First-principles data

Q: What does DFT (PBEsol) give for GaAl<sub>3</sub>AsSb<sub>3</sub> (P3m1)?
A: The Voigt–Reuss–Hill shear modulus is 28.31 GPa, the VRH Young's modulus is 72.58 GPa, the C<sub>11</sub> is 94.92 GPa, the C<sub>12</sub> is 39.14 GPa, the C<sub>13</sub> is 28.48 GPa and the C<sub>33</sub> is 117.8 GPa.

Q: What does PET-OMAD-S (machine-learned potential) give for HfTi3C2N2 (I4/mmm)?
A: The Voigt–Reuss–Hill shear modulus is 173.8 GPa, the VRH Young's modulus is 424.9 GPa, the C<sub>11</sub> is 531.5 GPa, the C<sub>12</sub> is 107.8 GPa, the C<sub>13</sub> is 109.5 GPa and the C<sub>33</sub> is 578.6 GPa.

Q: What does PET-OMat-S (machine-learned potential) give for VMo<sub>5</sub>Ni<sub>2</sub> (P-4m2)?
A: The Voigt–Reuss–Hill shear modulus is 85.37 GPa, the VRH Young's modulus is 227.6 GPa, the highest Γ-point phonon frequency of the simulation cell is 288.8 cm-1, the ΔE<sub>mix</sub> vs. Pm-3n V<sub>3</sub>Ni and Pm-3n Mo<sub>3</sub>Ni is 1.296 meV per atom, the isotropic Poisson ratio (VRH) is 0.333 and the polycrystalline longitudinal elastic wave velocity v<sub>l</sub> is 6.006 km s⁻¹.

Task: estimate the PET-OMat-S (machine-learned potential) result for Hf<sub>5</sub>ZrO<sub>3</sub> (P31m).
Answer: Voigt–Reuss–Hill shear modulus 77.78 GPa, VRH Young's modulus 199.7 GPa, C<sub>11</sub> 255.0 GPa, C<sub>12</sub> 96.08 GPa, C<sub>13</sub> 105.4 GPa and C<sub>33</sub> 262.7 GPa

Q: What does MACE-MPA-0 (machine-learned potential) give for CsKPdO<sub>2</sub> (C2/m)?
A: The Voigt–Reuss–Hill shear modulus is 15.36 GPa, the VRH Young's modulus is 40.67 GPa, the isotropic Poisson ratio (VRH) is 0.324, the polycrystalline longitudinal elastic wave velocity v<sub>l</sub> is 3.411 km s⁻¹, the speed of sound (shear waves, polycrystal) is 1.742 km s⁻¹ and the Debye temperature (elastic) is 212.8 K.

Q: What does DFT (PBEsol) give for InAlBSb3 (Pmn21)?
A: The Voigt–Reuss–Hill shear modulus is 32.18 GPa, the VRH Young's modulus is 81.24 GPa, the isotropic Poisson ratio (VRH) is 0.262, the Vickers hardness H<sub>V</sub> from an empirical formula is 4.859 GPa, the polycrystalline longitudinal elastic wave velocity v<sub>l</sub> is 4.295 km s⁻¹ and the speed of sound (shear waves, polycrystal) is 2.438 km s⁻¹.

Task: estimate the PET-OMat-S (machine-learned potential) result for SrZn<sub>2</sub>Ga<sub>3</sub> (P6/mmm).
Answer: Voigt–Reuss–Hill shear modulus 21.63 GPa, VRH Young's modulus 56.23 GPa, C<sub>11</sub> 78.82 GPa, C<sub>12</sub> 27.75 GPa, C<sub>13</sub> 28.01 GPa and C<sub>33</sub> 98.57 GPa

Q: What does PET-OMat-S (machine-learned potential) give for Li<sub>2</sub>CdGeBr<sub>6</sub> (R3)?
A: The Voigt–Reuss–Hill shear modulus is 10.51 GPa, the VRH Young's modulus is 27.67 GPa, the C<sub>11</sub> is 38.83 GPa, the C<sub>12</sub> is 18.15 GPa, the C<sub>13</sub> is 17.74 GPa and the C<sub>33</sub> is 42.01 GPa.

Task: estimate the DFT (LDA) result for Cs<sub>3</sub>OI (Pm-3m).
Answer: Voigt–Reuss–Hill shear modulus 11.42 GPa, VRH Young's modulus 28.91 GPa, C<sub>11</sub> 42.19 GPa, C<sub>12</sub> 9.82 GPa and C<sub>44</sub> 9.01 GPa

Q: What does MACE-MPA-0 (machine-learned potential) give for Ti<sub>2</sub>MoAl<sub>5</sub> (Pmmm)?
A: The Voigt–Reuss–Hill shear modulus is 61.07 GPa, the VRH Young's modulus is 159.7 GPa, the isotropic Poisson ratio (VRH) is 0.307, the polycrystalline longitudinal elastic wave velocity v<sub>l</sub> is 7.099 km s⁻¹, the speed of sound (shear waves, polycrystal) is 3.745 km s⁻¹ and the Debye temperature (elastic) is 499.2 K.

Q: What does DFT (PBEsol) give for BaMgTe<sub>2</sub> (P4/mmm)?
A: The Voigt–Reuss–Hill shear modulus is 18.30 GPa, the VRH Young's modulus is 47.03 GPa, the highest Γ-point phonon frequency of the simulation cell is 152.3 cm-1, the isotropic Poisson ratio (VRH) is 0.285, the polycrystalline longitudinal elastic wave velocity v<sub>l</sub> is 3.532 km s⁻¹ and the speed of sound (shear waves, polycrystal) is 1.937 km s⁻¹.

Q: What does MACE-MPA-0 (machine-learned potential) give for La6As2SbBi2P (C2/m)?
A: The Voigt–Reuss–Hill shear modulus is 33.64 GPa, the VRH Young's modulus is 83.30 GPa, the highest Γ-point phonon frequency of the simulation cell is 193.2 cm-1, the ΔE<sub>mix</sub> vs. C2/m La<sub>6</sub>As<sub>2</sub>SbBi<sub>3</sub> and C2/m La<sub>6</sub>As<sub>2</sub>SbP<sub>3</sub> is 13.38 meV per atom, the isotropic Poisson ratio (VRH) is 0.238 and the polycrystalline longitudinal elastic wave velocity v<sub>l</sub> is 3.849 km s⁻¹.

Task: estimate the PET-OMAD-S (machine-learned potential) result for K<sub>2</sub>SeS (P6<sub>3</sub>mc).
Answer: Voigt–Reuss–Hill shear modulus 9.42 GPa, VRH Young's modulus 23.82 GPa, highest Γ-point phonon frequency of the simulation cell 349.9 cm-1, ΔE<sub>mix</sub> vs. P63/mmc KS and P63/mmc KSe 10.35 meV per atom, isotropic Poisson ratio (VRH) 0.264 and polycrystalline longitudinal elastic wave velocity v<sub>l</sub> 3.402 km s⁻¹

Q: What does Stillinger-Weber (force field) give for Cd<sub>3</sub>Hg<sub>2</sub>Se<sub>3</sub>Te<sub>2</sub> (Cm)?
A: The Voigt–Reuss–Hill shear modulus is 21.78 GPa, the VRH Young's modulus is 56.78 GPa, the highest Γ-point phonon frequency of the simulation cell is 245.7 cm-1, the isotropic Poisson ratio (VRH) is 0.303, the polycrystalline longitudinal elastic wave velocity v<sub>l</sub> is 3.373 km s⁻¹ and the speed of sound (shear waves, polycrystal) is 1.792 km s⁻¹.

Task: estimate the PET-MAD-S 1.6 (machine-learned potential) result for ScGa<sub>3</sub>Al<sub>4</sub>N<sub>8</sub> (P3m1).
Answer: Voigt–Reuss–Hill shear modulus 94.97 GPa, VRH Young's modulus 244.1 GPa, C<sub>11</sub> 347.8 GPa, C<sub>12</sub> 123.0 GPa, C<sub>13</sub> 100.6 GPa and C<sub>33</sub> 360.7 GPa

Q: What does DFT (PBEsol) give for RbLi2F3 (Immm, #71)?
A: The Voigt–Reuss–Hill shear modulus is 17.29 GPa, the VRH Young's modulus is 46.39 GPa, the C<sub>11</sub> is 75.99 GPa, the C<sub>12</sub> is 73.63 GPa and the C<sub>13</sub> is 15.27 GPa.